Simulation summary

Q: What does r²SCAN give for Nb3AlC (#221)?
A: The E_f is -0.26 eV/atom.

Q: What does Stillinger-Weber (force field) give for Cd2HgZnS4 (#115)?
A: The bulk modulus K is 69 GPa.

Q: What does WC give for LaSc3S4 (#221) ((001)-plane biaxial strain: -0.75%)?
A: The density of states N(E) averaged over approximately E_F ± 0.2 eV is 0.547 states/eV per atom, the strain-induced change in total energy is 1.891 meV atom⁻¹ and the mean in-plane normal stress in the tension-positive convention is -2.061 GPa.

Task: estimate the r²SCAN result for CsRb2Ir3Se6 (Cm) (remark: doubtful).
Answer: electron band mass 0.38 mₑ

Task: estimate the r²SCAN+D3(BJ) result for KAlS2 (#15).
Answer: m_h* (harmonic average over directions) 2.371 mₑ

Task: estimate the r²SCAN result for LaTi2AlC (P4/mmm).
Answer: density of states N(E) averaged over approximately E_F ± 0.4 eV 0.910 states/eV per atom and highest zone-center phonon frequency of the computed cell 548.6 cm^-1

Q: What does r²SCAN+D3(BJ) give for NbTeS4 (C2/m)?
A: The density of states N(E) averaged over approximately E_F ± 0.4 eV is 0.492 states/eV per atom and the highest zone-center phonon frequency of the computed cell is 322.0 cm^-1.

Task: estimate the SevenNet-l3i5 (machine-learned potential) result for TlInZnSiTe4 (#23) (+1.5% [100] uniaxial strain) (remark: without LO-TO splitting).
Answer: highest optical phonon frequency at Γ 326 cm^-1